DFT results

r²SCAN run on RhCo (No. 166), (10-10) face, 3.8 Å slab (remark: doubtful: it includes the strain energy of another functional's geometry) finished: E_surf = 2.37 J/m²
SevenNet-l3i5 (machine-learned potential) run on CoSbS (No. 198), (001) face, 8.8 Å slab finished: E_surf = 0.59 J/m²
PET-OMat-S (machine-learned potential) run on δ′-NbN, (10-10) face, 5.2 Å slab finished: E_surf = 1.64 J/m²
vdW-DF-cx run on HfZr2N3 (Immm), (001) surface, 9.6 Å film (remark: doubtful: it includes the strain energy of another functional's geometry) finished: E_surf = 3.06 J/m²
PBE run on ordered LiTa0.5Nb0.5O3 (No. 148), (11-20) face, 5.2 Å slab (remark: doubtful: it includes the strain energy of another functional's geometry) finished: E_surf = 0.78 J/m²
PBEsol run on RbGdSe2 (No. 166), (11-20) face, 6.3 Å slab finished: E_surf = 0.64 J/m²
PBEsol run on ordered Hg0.75Zn0.25Se0.5Te0.5 (No. 8), (010) face, 10.9 Å slab finished: E_surf = 0.19 J/m²
PET-MAD-S 1.6 (machine-learned potential) run on WGeSi (I4mm), (110) surface, 6.9 Å film finished: E_surf = 1.81 J/m²